At the a collision-limit estimate on PBE0-D3(BJ) level, the gas-phase reaction SeI → Se + I (remark: not checked against measurements; spin-orbit coupling is treated only roughly) shows a common logarithm of an upper bound on the high-pressure-limit rate constant in s⁻¹ at 200 °C of -7.7, a common logarithm of an upper bound on the high-pressure-limit rate constant in s⁻¹ at 300 °C of -3.9 and a common logarithm of an upper bound on the high-pressure-limit rate constant in s⁻¹ at 400 °C of -1.1.

At the a collision-limit estimate on ωB97M-V//PBE0-D3(BJ) level, the gas-phase reaction ZnCl(OEt) → ZnCl + OEt (remark: not checked against measurements; unsure, as CCSD(T) disagrees) shows a common logarithm of an upper bound on the high-pressure-limit rate constant in s⁻¹ at 200 °C of -18.9, a common logarithm of an upper bound on the high-pressure-limit rate constant in s⁻¹ at 300 °C of -12.4 and a common logarithm of an upper bound on the high-pressure-limit rate constant in s⁻¹ at 400 °C of -7.8.

At the a collision-limit estimate on CCSD(T)//PBE0-D3(BJ) level, the gas-phase reaction GaCl2Br → GaCl2 + Br (remark: not checked against measurements) shows a common logarithm of an upper bound on the high-pressure-limit rate constant in s⁻¹ at 200 °C of -21.9, a common logarithm of an upper bound on the high-pressure-limit rate constant in s⁻¹ at 300 °C of -15.2 and a common logarithm of an upper bound on the high-pressure-limit rate constant in s⁻¹ at 400 °C of -10.5.

At the a collision-limit estimate on ωB97M-V//PBE0-D3(BJ) level, the gas-phase reaction WOF4(OH2) → WOF4 + H2O (remark: not checked against measurements) shows a common logarithm of an upper bound on the high-pressure-limit rate constant in s⁻¹ at 200 °C of 8.5, a common logarithm of an upper bound on the high-pressure-limit rate constant in s⁻¹ at 300 °C of 9.9 and a common logarithm of an upper bound on the high-pressure-limit rate constant in s⁻¹ at 400 °C of 10.8.

At the a collision-limit estimate on PBE0-D3(BJ) level, the gas-phase reaction Mn(SiH3)(CO)5 → Mn(SiH3)(CO)4 + CO (remark: not checked against measurements) shows a common logarithm of an upper bound on the high-pressure-limit rate constant in s⁻¹ at 200 °C of -3.1, a common logarithm of an upper bound on the high-pressure-limit rate constant in s⁻¹ at 300 °C of 0.6 and a common logarithm of an upper bound on the high-pressure-limit rate constant in s⁻¹ at 400 °C of 3.2.

According to a collision-limit estimate on PBE0-D3(BJ), the gas-phase reaction SeH2 → SeH + H (remark: not checked against measurements) has a common logarithm of an upper bound on the high-pressure-limit rate constant in s⁻¹ at 200 °C of -19.4, a common logarithm of an upper bound on the high-pressure-limit rate constant in s⁻¹ at 300 °C of -13.2 and a common logarithm of an upper bound on the high-pressure-limit rate constant in s⁻¹ at 400 °C of -8.9.

According to a collision-limit estimate on ωB97M(2)//PBE0-D3(BJ), the gas-phase reaction Hf(iPr)Cl3 → HfCl3 + iPr (remark: not checked against measurements) has a common logarithm of an upper bound on the high-pressure-limit rate constant in s⁻¹ at 200 °C of -13.2, a common logarithm of an upper bound on the high-pressure-limit rate constant in s⁻¹ at 300 °C of -7.6 and a common logarithm of an upper bound on the high-pressure-limit rate constant in s⁻¹ at 400 °C of -3.6.

According to a collision-limit estimate on ωB97M-V//PBE0-D3(BJ), the gas-phase reaction InMe2F → InMe2 + F (remark: not checked against measurements) has a common logarithm of an upper bound on the high-pressure-limit rate constant in s⁻¹ at 200 °C of -39.2, a common logarithm of an upper bound on the high-pressure-limit rate constant in s⁻¹ at 300 °C of -29.4 and a common logarithm of an upper bound on the high-pressure-limit rate constant in s⁻¹ at 400 °C of -22.5.

At the a collision-limit estimate on PBE0-D3(BJ) level, the gas-phase reaction ZrF2Cl2 → ZrFCl2 + F (remark: not checked against measurements) shows a common logarithm of an upper bound on the high-pressure-limit rate constant in s⁻¹ at 200 °C of -51.6, a common logarithm of an upper bound on the high-pressure-limit rate constant in s⁻¹ at 300 °C of -39.6 and a common logarithm of an upper bound on the high-pressure-limit rate constant in s⁻¹ at 400 °C of -31.2.

At the a collision-limit estimate on ωB97M-V//PBE0-D3(BJ) level, the gas-phase reaction WF5Br → WF5 + Br (remark: not checked against measurements) shows a common logarithm of an upper bound on the high-pressure-limit rate constant in s⁻¹ at 200 °C of -6.8, a common logarithm of an upper bound on the high-pressure-limit rate constant in s⁻¹ at 300 °C of -2.5 and a common logarithm of an upper bound on the high-pressure-limit rate constant in s⁻¹ at 400 °C of 0.4.

At the a collision-limit estimate on r2SCAN-D4//PBE0-D3(BJ) level, the gas-phase reaction SrBr2 → SrBr + Br (remark: not checked against measurements) shows a common logarithm of an upper bound on the high-pressure-limit rate constant in s⁻¹ at 200 °C of -30.9, a common logarithm of an upper bound on the high-pressure-limit rate constant in s⁻¹ at 300 °C of -22.8 and a common logarithm of an upper bound on the high-pressure-limit rate constant in s⁻¹ at 400 °C of -17.1.

According to a collision-limit estimate on ωB97M-V//PBE0-D3(BJ), the gas-phase reaction ZrCp(OiPr)3 → ZrCp(OiPr)2 + OiPr (remark: not checked against measurements) has a common logarithm of an upper bound on the high-pressure-limit rate constant in s⁻¹ at 200 °C of -29.7, a common logarithm of an upper bound on the high-pressure-limit rate constant in s⁻¹ at 300 °C of -20.9 and a common logarithm of an upper bound on the high-pressure-limit rate constant in s⁻¹ at 400 °C of -14.8.